Simulation summary

crystal  space group  system  theory  remark  result
Ca6Si2O  #14  Cd substitutional on Ca (site 1 of 3), 1 in 24  HSE06  -  unit-cell parameter a 6.773 Å; b-axis lattice constant 6.954 Å; lattice parameter c 11.79 Å; mean shortest interatomic distance from the doping site 2.775 Å; relative change in volume per atom 0.028 %
manganese(II) fluorosulfate  #147  2D slab, 2 layers  rVV10  doubtful  electron effective mass 7.25 m0